With HSE06 hybrid DFT, we obtain for V_Te in tetragonal ordered CdTe0.5Se0.5 (P-4m2, No. 115) (remark: further charges may be stable) a (2+/0) thermodynamic transition level above the valence band edge of 0.96 eV and a (2+/0) thermodynamic transition level below the conduction band edge of 0.40 eV.